Simulation summary

| Compound | Symmetry | Case | Theory | Calculated band gap [eV] |
|---|---|---|---|---|
| KMgSb | P4/nmm, no. 129 | - | PBEsol | 1.3 |
| VNb2 | I4/mmm | on the lattice of VMo2 | optB88-vdW | 0.0 |
| Na2LiRhH6 | P-3m1, no. 164 | under biaxial strain of -1.6% in the (0001) plane | TPSS | 3.3 |
| CdPtSn2O6 | Cmmm, no. 65 | uniaxial strain ε = +0.75% along [001] | r2SCAN | 0.0 |
| KRbTl2O2 | Cm, no. 8 | - | r²SCAN+D3(BJ) | 1.6 |
| KAgO2 | Cmcm | - | HSE06 | 2.6 |
| LiAg2SbS4 | I-4 | +1% uniaxial strain along [110] | DD-r²SCANH | 2.3 |
| MgIn2Se2S2 | P1, no. 1 | - | r²SCAN50 | 4.9 |
| Ca2AlNbO6 | I4/m, no. 87 | - | PBEsol | 3.4 |
| NbZn2 | I4/mmm, no. 139 | - | HSE03 | 0.0 |
| HfPdCuGa2 | I-4m2, no. 119 | - | HSE12s+SOC | 0.0 |
| V5W4 | P-3m1, no. 164 | - | HISS | 0.0 |
| CaMg2H6 | P4/mmm, no. 123 | +2.4% (110) biaxial strain, out-of-plane dimension fixed | r2SCAN | 2.9 |
| Al2RuCu | Fm-3m, no. 225 | in the Ti2RuCu lattice | BEEF-vdW | 0.0 |
| BaAuZnGa2 | I-4m2, no. 119 | - | HSE06 | 0.0 |
| HfZr2TiO8 | I-42m | +2% biaxial strain in the (001) plane, other dimensions held | HSEsol | 5.1 |
| Ca2Li3Ga | Cm, no. 8 | - | BEEF-vdW | 0.0 |
| TaTiVN3 | P3, no. 143 | - | HSE06 | 0.0 |
| LiCdSeCl | R3m, no. 160 | in the LiMgSeCl lattice | DD-PBE0 | 3.1 |
| Ti2Ni2Cu2InAl | P-4m2 | on the lattice of Ti2Pt2Cu2InAl | rVV10 | 0.0 |
| Sc3C2 | R-3m, no. 166 | - | HISS | 0.0 |
| TiTaNi2Al4 | Pmm2, no. 25 | uniaxial strain ε = -3% along [001] | HSE06 | 0.0 |
| Al5Ge | Cmmm, no. 65 | - | AM05 | 0.0 |
| Cd8S6TeSe | Pm, no. 6 | - | GW (G₀W₀@r²SCAN) | 1.9 |